Calculated properties

When a Sn atom (bonded to 4 N, and to N of the surface) of intact adsorbed Sn(NMe2)4 on bare GaN(10-10) (coverage 1.01 per nm²) is calculated with r2SCAN+rVV10, the minimum bond distance r_min(Sn–N) is 2.03 Å, the Sn-N bond length (max) is 2.39 Å, the Sn–N(surf) bond length is 2.12 Å and the vertical distance above the highest heavy atom of the adsorbate-free surface is 2.2 Å.